First-principles data

[HSE06] Al3InAs4 (P-43m), point defect K_Al, chemically ordered alloy: distance from the K atom to its nearest neighbour, As (charge +1) = 2.98 Å, displacement of the K atom from the lattice site (charge +1) = 0.77 Å, distance from the K atom to its nearest neighbour, As (charge 0) = 2.93 Å, displacement of the K atom from the lattice site (charge 0) = 0.79 Å, distance from the K atom to its nearest neighbour, As (charge -1) = 2.86 Å, displacement of the K atom from the lattice site (charge -1) = 0.63 Å